First-principles data

r2SCAN+SOC gives Si2Ta2TiZr (I4mm, #107) (remark: doubtful: the cell and its end members may not have kept one structure) an energy of mixing from ZrTaSi and TiTaSi in the I4/mmm structure of 16.67 meV/atom.